Task: estimate the r²SCAN result for the iridium platinum silicide IrPt₇Si₈ in #6 (+3% (100) biaxial strain) (remark: doubtful).
Answer: ΔE vs. the undeformed cell 27.13 meV/atom

Task: estimate the PBEsol result for tetragonal perovskite barium titanate (+2% (001) biaxial strain).
Answer: ΔE vs. the undeformed cell 8.978 meV/atom and average in-plane stress (tensile positive) 5.785 GPa

Task: estimate the PBE result for HfZr3Au6In6 in I-42m (-2.4% biaxial strain in the (001) plane, other dimensions held) (remark: doubtful).
Answer: ΔE vs. the undeformed cell 18.89 meV/atom

Task: estimate the EAM (force field) result for intermetallic TiCuAl₂ in #44 (uniaxial strain ∥ [010]: +4.5%, transverse dimensions constant) (remark: doubtful: it relaxed to a cell whose proportions differ from the given one's by over 8%).
Answer: ΔE vs. the undeformed cell 13.17 meV/atom and uniaxial stress σ (positive in tension) 5.657 GPa